We ran r2SCAN on RbTb(SeO4)2 (space group P-3) and found that its enthalpy of formation is -1.69 eV atom⁻¹.

When Ir7 Mg4 P6 (space group Im-3m) is calculated with r2SCAN, the enthalpy of formation is -0.71 eV atom⁻¹.